MACE-MPA-0 (machine-learned potential) predicts that AgLiKAs in R3m has a single-crystal elastic constant C44 of 5.57 GPa, a ν_H of 0.258, a polycrystalline longitudinal sound velocity of 3.455 km/s, an aggregate shear-wave velocity V_S of 1.974 km/s and a Debye temperature derived from elastic moduli of 219.8 K.
PBEsol gives NbRh4Al5 in P4/mmm a ΔH_f of -0.93 eV per atom.
r2SCAN gives Co4FeNi5 in P4/mmm (fixed Mn5FeCo4 cell) a total magnetic moment per atom of 1.48 Bohr magnetons per atom.
SCAN+rVV10 predicts that C4H4Cl2HgN2O in P21/c (remark: doubtful) has a hole eff. mass (directional harmonic avg.) of 6.145 m0.
PBEsol+D3(BJ) predicts that HgB2C8N8 in P-3m1 has a calculated direct gap E_g,dir of 4.394 eV.
r2SCAN predicts that Mg5TeSe4 in Immm (-1% biaxial strain in the (100) plane) has a hole eff. mass (directional harmonic avg.) of 0.464 m0, a total energy per atom referenced to zero strain of 1.922 meV per atom and a mean in-plane stress σ_∥ (positive = tensile) of -1.418 GPa.
HISS gives ScAgZn4 in P63mc an average DOS within approximately ±0.4 eV of the Fermi level of 0.375 states/eV per atom.
PBEsol gives Cd4BeS5 in I-4 ((001)-plane biaxial strain: +0.75%) an electron band mass of 0.16 m0.